Calculated properties

Compound; Symmetry; Case; Method; Remark; Result
FePd2Cu; #139; (100) surface, t_film = 7.8 Å; PBEsol; -; "mean density of states in a window of roughly ±0.2 eV centred on E_F 0.820 states/eV per atom; spin polarization near E_F -61.99 %; largest atomic spin magnetic moment 3.306 μB"
MgPb2SSe2; P3m1; (11-20) surface, 8.2 Å film; HSE06; -; CBM depth below vacuum 3.06 eV
In2AlGa2P3S3; Pmm2; -; r2SCAN; -; formation energy per atom -0.64 eV atom⁻¹
AlSbO4; #12; -; r2SCAN; -; average volume per atom 11.7 A^3/atom
Nb4VIr5; #123; (110) surface, t_film = 6.0 Å; r2SCAN; -; "average nearest-neighbour interatomic distance 2.610 Å; separation of the film's two opposite outermost atomic planes 4.287 Å; minimum atomic pair distance r_min 2.495 Å"
WIr2Ga; #123; (110) surface, t_film = 6.0 Å; r2SCAN; -; surface formation energy 2.69 J m-2
Nb3V3Pt2; R32; (10-10) surface, 8.1 Å film; r2SCAN; -; "average nearest-neighbour interatomic distance 2.521 Å; separation of the film's two opposite outermost atomic planes 6.791 Å; minimum atomic pair distance r_min 2.375 Å"
TaVWSi6; #42; (010) surface, t_film = 4.0 Å; r2SCAN+D3(BJ)-ATM; doubtful: it includes the strain energy of another functional's geometry; surface formation energy 2.52 J m-2
Sc2NiIn2Sn4; #65; -; HISS; -; mean density of states in a window of roughly ±0.2 eV centred on E_F 0.429 states/eV per atom
CsAsF4; #5; -; HSEsol+SOC; -; calculated band gap 6.19 eV
In6P3As2Sb; #1; neutral antimony on the phosphorus site (site 3 of 3), pure-element reservoirs, 36-atom supercell; HSE06; doubtful: it includes the strain energy of another functional's geometry; formation energy 0.27 eV
Ta9VGe6; #38; neutral vacancy on the tantalum sublattice (next to 6 Ge, 7 Ta and 1 V), pure-element reservoirs, 32-atom supercell; r2SCAN; -; formation energy 0.87 eV
BaGaAl; #129; (100) surface, t_film = 8.9 Å; rSCAN; doubtful: it includes the strain energy of another functional's geometry; surface formation energy 0.75 J m-2
HfSiC2; #156; neutral vacancy on the carbon sublattice (site 3 of 8), pure-element reservoirs, 48-atom supercell; r2SCAN; -; formation energy 3.46 eV
Sr2InSbO6; P21/c; Cl substituting for O (site 3 of 3), 1 in 24; r2SCAN+D3(BJ); -; substitution energy E_sub 3.74 eV
TaCo; #63; (010) surface, t_film = 8.3 Å; HISS; -; workfunction 3.84 eV
WIr3Co2; -; film, in (110) orientation,, thickness ≈ 8 Å, indices referred to the ordered cell, Ni substituted for the outermost Co; HISS; doubtful: the run may have ended in a false, metastable or unconverged electronic or spin state; total magnetic moment per atom 0.74 Bohr magnetons per atom
ordered In0.5Al0.5As; #38; neutral vacancy on the arsenic sublattice (next to 3 Al, 1 As and 1 In), supercell of 48 atoms; PBEsol; -; mean density of states in a window of roughly ±0.4 eV centred on E_F 0.344 states/eV per atom
LiMgPdSn-type MnFeCoSi; -; -; r2SCAN; doubtful: it includes the strain energy of another functional's geometry; ΔE_mix vs. F-43m Mn2CoSi and F-43m Fe2CoSi 3.661 meV per atom
Na2CdBr4; #65; -; DD-r2SCANH; -; calculated band gap 5.93 eV
InAu2Sb; Pmmn; Pb substituting for In, 12.5% Pb; r2SCAN; -; mean density of states in a window of roughly ±0.4 eV centred on E_F 0.364 states/eV per atom
Ag4Al3; Immm; (100) surface, 4.6 Å film; r2SCAN; -; workfunction 4.38 eV
SrGeF6; R-3m; (11-20) surface, 3.6 Å film; HSE06; -; calculated band gap 8.38 eV
HfSe3; #11; gold-on-hafnium substitution, 1 of 8 replaced; MACE-MPA-0 (machine-learned potential); doubtful: it includes the strain energy of another functional's geometry; substitution energy E_sub 5.28 eV
Sr2Pd4P3Sb; #115; neutral interstitial hydrogen atom, pure-element reservoirs, 30-atom supercell; HSE06; doubtful: it includes the strain energy of another functional's geometry; formation energy 0.23 eV
chalcopyrite Ga0.5Al0.5As; -; neutral gallium on the aluminum site, supercell of 40 atoms; rMS-RPBEl; -; "calculated widest DOS gap near the Fermi level E_F 1.515 eV; calculated HOMO-LUMO energy gap ΔE_HL 1.515 eV"
FeMn6Pd; Pmm2; -; PBEsol; -; "mean density of states in a window of roughly ±0.4 eV centred on E_F 1.337 states/eV per atom; spin polarization near E_F 0.71 %; largest atomic spin magnetic moment 1.043 μB"
SrScPt2Zn; #119; -; r2SCAN+SOC; -; mean density of states in a window of roughly ±0.2 eV centred on E_F 0.492 states/eV per atom
K2CdSnS4; I-4; (100) surface, 18.1 Å film; PBEsol; -; ionisation energy 5.88 eV
ScInCrF6; #5; neutral vacancy on the fluorine sublattice (site 3 of 3), supercell of 27 atoms; HSE06; -; "average nearest-neighbor outward relaxation at the defect site -0.030 Å; largest displacement magnitude among host-lattice atoms 0.502 Å"
ordered Mg0.75Zn0.25O; #12; lithium-on-magnesium substitution (site 3 of 3), 1 of 12 replaced; DD-r2SCANH; -; "calculated widest DOS gap near the Fermi level E_F 3.700 eV; total magnetic moment per cell 1 μB; largest atomic spin magnetic moment 0.447 μB"
NiAuIn2; #164; (10-10) surface, t_film = 3.6 Å; r2SCAN; -; workfunction 4.06 eV